Simulation summary

MgSc2SiN4 (I-42m)
functional: r2SCAN meta-GGA
lowest optical-branch frequency at the BZ center (negative for an imaginary mode): 256.0 cm⁻¹
average high-frequency dielectric constant: 5.363
static refractive index n(0) averaged over directions: 2.316
Δn (ne − no): 0.032

AlSiS3 (P-31m)
functional: SevenNet-0 (machine-learned potential)
K0: 61 GPa

VInPF6 (P3)
functional: HSE06 hybrid DFT
E_f: -2.38 eV per atom

RuAl2 (Fddd), -1.5% uniaxial strain along [010]
functional: mBEEF
atomic volume: 13.5 Å³/atom

LaNiGe (I41md)
functional: vdW-DF-cx
DOS near EF (about ±0.2 eV): 0.774 states/eV per atom

SrLaAsS (R3m), +5.4% shear deformation between [11-20] and [0001]
functional: DFT (PBEsol)
strain energy per atom: 11.24 meV/atom
shear stress: 2.392 GPa

ordered K0.5Na1.5Te (P-4m2)
functional: AM05
stiffness matrix element C33: 32.98 GPa
stiffness matrix element C44: 8.03 GPa
Poisson's ratio (Voigt–Reuss–Hill average): 0.294
isotropic aggregate VP: 3.345 km/s
aggregate shear-wave velocity VS: 1.808 km/s
Debye temperature derived from elastic moduli: 182.2 K

MgCd2ZnTe4 (I-4)
functional: PET-MAD-S 1.6 (machine-learned potential)
lowest optical-branch frequency at the BZ center (negative for an imaginary mode): 44.78 cm⁻¹
directionally averaged lattice thermal conductivity κL at room temperature: 5.815 W/(m K)
phonon thermal conductivity perpendicular to the c-axis at room temperature: 5.880 W/(m K)
lattice thermal conductivity in the c direction at room temperature: 5.684 W/(m K)
direction-averaged lattice contribution to the thermal conductivity at room temperature with every element isotopically pure: 5.923 W/(m K)

Ca2LaTaO6 (R-3)
functional: B3LYP
lowest optical-branch frequency at the BZ center (negative for an imaginary mode): 124.0 cm⁻¹

MgLa2SiO6 (R-3)
functional: r2SCAN meta-GGA
atomic volume: 11.1 Å³/atom

Mo2IrRh (P4/mmm)
functional: DFT (PBEsol)
atomic volume: 14.4 Å³/atom

BaBi2O4 (C2/m), -1.2% (100) biaxial strain
functional: HSE06+D3(BJ)
lowest optical-branch frequency at the BZ center (negative for an imaginary mode): 42.47 cm⁻¹

SrMgCu2Si2 (P-3m1)
functional: DFT-LDA
computed VBM–CBM gap: 0.00 eV

Fe2Co3Ge (P-3m1)
functional: DFT (PBEsol)
aggregate shear-wave velocity VS: 3.130 km/s
Debye temperature derived from elastic moduli: 466.5 K

BeCN2 (I-4m2), under uniaxial strain of -1% in the [001] direction
functional: r2SCAN meta-GGA
lowest optical-branch frequency at the BZ center (negative for an imaginary mode): 369.0 cm⁻¹

Cs4Mg2Pb2As3P (Fmm2)
functional: DFT (PBEsol)
atomic volume: 33.2 Å³/atom

ZrTiGe2O8 (C222)
functional: HSE06+BSE
binding energy of the first direct exciton: 0.692 eV
RI at 589 nm (incl. excitons): 2.139

Nb3CrC4 (Pm-3m), +2% (001) biaxial strain
functional: MS1
net magnetization: 0.29 Bohr magnetons per atom

CoPdAgIn (Pmmm), at the lattice parameters of PtPdAgIn
functional: optB88-vdW
DOS near EF (about ±0.2 eV): 0.885 states/eV per atom
average electron speed at the Fermi level: 1.909 10⁵ m/s
spin polarization near the Fermi level: -62.12 %
maximum local spin moment: 1.409 Bohr magnetons

Ni6BSi2 (P-62m)
functional: BLYP
DOS near EF (about ±0.2 eV): 0.452 states/eV per atom

TlGeSbBr6 (P312)
functional: r2SCAN meta-GGA
remark: doubtful
electron effective mass: 0.45 mₑ

D019 Mn3Ge, [0001] axis strained by -2.25%, remaining dimensions unchanged
functional: r2SCAN meta-GGA
lowest optical-branch frequency at the BZ center (negative for an imaginary mode): 113.3 cm⁻¹

Si6C3Sn2Ge (Fmm2)
functional: PET-MAD-S 1.6 (machine-learned potential)
shear modulus (VRH average): 57.59 GPa
Hill Young's modulus EH: 145.7 GPa
highest Γ-point phonon frequency of the simulation cell: 708.7 cm⁻¹
E_mix (ref. Si2CSn and Si2CGe, both Fmm2): 2.240 meV/atom
Poisson's ratio (Voigt–Reuss–Hill average): 0.265
isotropic aggregate VP: 6.701 km/s

Nb2VRh (P4/mmm), +3% biaxial strain in the (001) plane
functional: HSE06 hybrid DFT
computed VBM–CBM gap: 0.00 eV

V7Cu (Im-3m)
functional: DFT (PBEsol)
atomic volume: 12.7 Å³/atom

CsMg4PAs2 (P4/mmm), -1% biaxial strain in the (100) plane
functional: DFT (PBEsol)
strain energy per atom: 1.133 meV/atom
average in-plane stress (tensile positive): -0.720 GPa

In2TaNbO8 (P2)
functional: r2SCAN meta-GGA
unit-cell edge length a: 4.850 Å
b-axis lattice constant: 5.798 Å
c-axis length: 5.162 Å
crystallographic density Dx: 7.226 g/cc
mean NN distance: 1.959 Å
β angle of the conventional unit cell: 91.18 °

PtNiSe4 (C2/m), on the lattice of PtNiS4
functional: rVV10
DOS near EF (about ±0.2 eV): 0.460 states/eV per atom

Cs3AuBr2 (I4/mmm), at the lattice parameters of Cs3AuI2
functional: DSH
computed Eg^dir: 4.736 eV

CoFeO3 (R3c)
functional: SevenNet-0 (machine-learned potential)
shear modulus (VRH average): 47.66 GPa
Hill Young's modulus EH: 123.9 GPa
stiffness matrix element C11: 167.4 GPa
stiffness matrix element C12: 77.82 GPa
stiffness matrix element C13: 64.69 GPa
stiffness matrix element C33: 179.0 GPa

potassium aluminate (KAlO2) (P6_3/mmc)
functional: DFT-LDA
E_f: -2.71 eV per atom
observed: KAlO2 (Pbca): formation enthalpy -1141 kJ/mol (298 K)

BaPt3P (P4mm), on the lattice of SrPt3P
functional: r2SCAN meta-GGA
DOS near EF (about ±0.2 eV): 0.559 states/eV per atom
Drude plasma energy ħω_p averaged over directions: 4.190 eV
bare in-plane plasma frequency ωp,ab: 3.664 eV
intraband plasma energy for polarisation parallel to the c axis: 5.081 eV
directionally averaged resistivity–mean free path product: 15.07 10⁻¹⁶ Ω m²
basal-plane resistivity scaling figure of merit (ρ0λ): 17.44 10⁻¹⁶ Ω m²